Computed values

- ScZrP2 (space group P4/mmm), B substituting for P (next to 2 Sc and 4 Zr), 1 in 16: r2SCAN energy of substitution 1.98 eV
- Ga6Al2N5P3 (space group Cm), Sn substituting for P (site 3 of 3), 1 in 6: vdW-DF-cx (remark: doubtful: it includes the strain energy of another functional's geometry) energy of substitution 3.06 eV
- Y₂PdAs₂ (space group P6₃mc, No. 186), platinum replacing palladium (Pt_Pd), 1 in 8: PBEsol energy of substitution -0.08 eV
- Hf4ZrS8Te2, P substituting for S (site 2 of 4) in a sheet, 1 in 24: optPBE-vdW (remark: doubtful) energy of substitution 1.88 eV
- Hf₃Ti₂Se₁₀ (space group P3̄m1, No. 164), chlorine replacing selenium (Cl_Se) (site 3 of 5), 1 in 30: rVV10 energy of substitution -0.75 eV
- Ti3NbGe8 (space group C222), Hf substituting for Ti (site 2 of 2), 1 in 6: r2SCAN+SOC (remark: doubtful: it includes the strain energy of another functional's geometry) energy of substitution -0.02 eV
- Hf₃TaS₇Se (space group P3m1, No. 156), bromine replacing sulfur (Br_S) (site 4 of 7), 1 in 28: BEEF-vdW (remark: doubtful: it includes the strain energy of another functional's geometry) energy of substitution -0.43 eV
- MnAgIn₂Te₄ (space group I4̄2m, No. 121), iron replacing manganese (Fe_Mn), 1 in 4: PET-OMat-S (machine-learned potential) energy of substitution 0.54 eV
- Zr₅Te₆ (space group P3̄m1, No. 164), bromine replacing tellurium (Br_Te) (site 3 of 3), 1 in 18: LDA (remark: doubtful: it includes the strain energy of another functional's geometry) energy of substitution -0.06 eV
- Pd₂In₃ (space group P3̄m1, No. 164), lead replacing indium (Pb_In) (6-fold site), 1 in 18: PET-OMAD-S (machine-learned potential) energy of substitution 0.90 eV
- WMo₂Se₂Te₄ (space group P6̄m2, No. 187), bismuth replacing tellurium (Bi_Te) (site 2 of 2), 1 in 16: r2SCAN+rVV10 energy of substitution 1.43 eV
- Ba₃PAs (space group Cmmm, No. 65), selenium replacing arsenic (Se_As) (4-fold site), 1 in 6: r2SCAN+D3(BJ)-ATM (remark: doubtful) energy of substitution -1.17 eV